crystal  symmetry  observed  theory  density [g/cm³]  energy above competing phases [meV/atom]  cohesive energy [eV/atom]  states at Fermi level [per eV per atom]
PbO2  Pnma  PbO2 (P42/mnm): cohesive energy = 3.34 eV per atom (heats of formation); PbO2 (plattnerite (tetragonal), P42/mnm): density = 9.4 g/cm³  PBE  9.92  129  3.73  0.03